Computed values

- HfZr4N in P63/mmc, (10-15) surface: DFT-r2SCAN WF 3.86 eV
- orthorhombic MgPd2Sn2 in No. 59, (011)-oriented surface: DFT-r2SCAN WF 3.91 eV
- ThSc3Sb4 in Cmmm, (201) surface: r2SCAN+rVV10 WF 3.86 eV
- beta-ZrSi in Cmcm, (001) surface: DFT-r2SCAN WF 3.54 eV
- orthorhombic TiPtSi in No. 62, (101)-oriented surface: DFT-r2SCAN WF 4.15 eV
- orthorhombic RuIn2 in No. 70, (010)-oriented surface: DFT-r2SCAN WF 3.33 eV
- HfTi2N4 in Cmcm, (023) surface: DFT-r2SCAN WF 5.76 eV
- orthorhombic CeCu4Ga in No. 65, (041)-oriented surface: DFT-r2SCAN WF 3.51 eV